{"compound": "bare Ge(100), with buckled dimers (p(2×2)) versus amorphous SiO2 with 4.1 OH per nm²", "system": "initial uptake of Si3H8 with no inhibitor, precursor at 10 Pa", "method": "transition-state theory on rev-vdW-DF2//r2SCAN+rVV10 (no better than guessing on published processes)", "remark": "this method missed its lab check on sticking probabilities; first steps on ideal surfaces, not a film's selectivity; one patch of a glass that a learned potential made; the slab has a lower form; this approach missed its lab check on selectivity", "log10[r_uptake(bare Ge)/r_uptake(SiO2)] at 400 °C": 6.4}